First-principles data

PBEsol molecular dynamics run on GaN(0001) covered with ¾ Cl per top-layer Ga, one impact of a neutral 50 eV Ar atom, incident along the normal, on a line that passes 1.42 Å from Cl 1.8 Å above the top and 0.16 Å from Ga 0.1 Å below the top, slab at 0 K (remark: not checked against measurements; one trajectory, not a mean) finished: number of the slab's bonds left broken between the atoms that remain, after relaxing = 6, number of new bonds in the slab between the atoms that remain, after relaxing = 4